Simulation summary

Fe3HNi4 [I4mm] / phonons alone in PBEsol, with the spins held in order, at 300 K / resistivity due to electron-phonon scattering at 300 K 4.26 uOhm cm / phonon-limited electron mean free path at 300 K 37.73 nm
Hf3N4Y [Cmmm], spin-orbit: if heavy / the Boltzmann equation for a metal (on r²SCAN's electron-phonon coupling, with PBEsol's spin-orbit correction) / resistivity due to electron-phonon scattering at 300 K 16.77 uOhm cm / r2SCAN electron-phonon resistivity at 300 K in the lowest-resistivity direction, including any SOC correction 16.28 uOhm cm / r2SCAN electrical resistivity anisotropy ratio (max/min, including any SOC correction) 1.09 / electron mean free path λ at 300 K (r2SCAN, with any SOC correction) 5.8 nm / electron transport relaxation time τtr at 300 K (Drude model, r2SCAN, incl. any SOC correction) 5.6 fs / r2SCAN square-wire resistivity ρ (w = 8 nm, T = 300 K, any SOC correction included) 24.5 uOhm cm
Co6GaMn5 [P-3m1] / phonons alone in PBEsol, with the spins held in order, at 300 K / resistivity due to electron-phonon scattering at 300 K 124.89 uOhm cm / phonon-limited electron mean free path at 300 K 2.5 nm
Fe6BP [P21/m] / phonons alone in PBEsol, with the spins held in order, at 300 K / resistivity due to electron-phonon scattering at 300 K 74.92 uOhm cm / phonon-limited electron mean free path at 300 K 3.5 nm
Ge2Mn3Ni7 [I4/mmm] / phonons alone in PBEsol, with the spins held in order, at 300 K / resistivity due to electron-phonon scattering at 300 K 21.46 uOhm cm / phonon-limited electron mean free path at 300 K 8.5 nm
Ti2NbC3 [Immm], spin-orbit: if heavy / phonons alone in r²SCAN, at 300 K / resistivity due to electron-phonon scattering at 300 K 17.91 uOhm cm / electronic mean free path ℓ at T = 300 K 6.7 nm
MgIn5S8 [R-3m], spin-orbit: if heavy / phonons alone in r²SCAN, at 300 K / resistivity due to electron-phonon scattering at 300 K 74.64 uOhm cm / electron mean free path λ at 300 K (r2SCAN, with any SOC correction) 5.2 nm
PtSi2Zr2 [C2/m], spin-orbit: if heavy / the Boltzmann equation for a metal (on r²SCAN's electron-phonon coupling, with PBEsol's spin-orbit correction) / resistivity due to electron-phonon scattering at 300 K 75.13 uOhm cm / r2SCAN electron-phonon resistivity at 300 K in the lowest-resistivity direction, including any SOC correction 61.40 uOhm cm / r2SCAN electrical resistivity anisotropy ratio (max/min, including any SOC correction) 1.42 / electron mean free path λ at 300 K (r2SCAN, with any SOC correction) 3.5 nm / electron transport relaxation time τtr at 300 K (Drude model, r2SCAN, incl. any SOC correction) 8.6 fs / r2SCAN square-wire resistivity ρ (w = 8 nm, T = 300 K, any SOC correction included) 92.2 uOhm cm